DFT results

V3NiO (Cmcm), treated as non-magnetic | DFT (r2SCAN) | formation energy from the elements: -0.86 eV per atom
BiZnO2F (P4mm) | hybrid DFT (HSE06) | calculated Eg^dir: 3.84 eV
Ni10In2Pb3Sn4Ge10 (Amm2) | DFT-PBEsol | calculated Eg: 0.00 eV
NaSiSe2 (P-1), (100) slab | r2SCAN+rVV10 | surface energy σ: 0.31 J m⁻²
Y2Mn3Te3O18 (R-3c) | hybrid DFT (HSE06) | calculated Eg: 4.19 eV
2H delafossite copper indium oxide | hybrid DFT (HSE06) | calculated Eg^dir: 2.63 eV
Hg3BeS4 (I-42m) | DFT (r2SCAN) | calculated density: 6.85 g cm⁻³ | energy above the convex hull of competing phases: 51 meV/atom | cohesive energy Ec: 2.55 eV per atom
Hf2ZrTa2FeOs6Ir3Al5 (P1), (3-20) slab, treated as non-magnetic | DFT (r2SCAN) (remark: may be polar) | surface energy σ: 2.80 J m⁻²
Ta2Sb3S4 (P-3m1) | r2SCAN+D4 | formation energy from the elements: -0.69 eV per atom
Na2Si9P2 (P-4m2) | r2SCAN+rVV10 | atomic volume: 19.7 A^3/atom
Hf2Zr5B4N4 (P3m1) | DFT (r2SCAN) | calculated density: 8.35 g cm⁻³ | energy above the convex hull of competing phases: 67 meV/atom | cohesive energy Ec: 7.11 eV per atom | N(EF): 0.24 per eV per atom
Ba2AlSbS2 (Pnma) | hybrid DFT (HSE06) | atomic volume: 30.7 A^3/atom
NaMn5Ir4As (P4/nmm) | DFT (r2SCAN) | G: 66 GPa | E-modulus: 162 GPa
AcHO (P4/nmm) | DFT (r2SCAN) | formation energy from the elements: -2.36 eV per atom
AlNb3O6 (P6_322) | DFT (r2SCAN) | K0: 183 GPa
Fe3GaB (C2/m) | DFT (r2SCAN) | largest local moment: 2.71 μB | Js: 0.00 T | magnitude of the spin polarization at the Fermi level: 0.00 % | energy gain of the FM state over the most stable alternative spin configuration: -11 meV per magnetic atom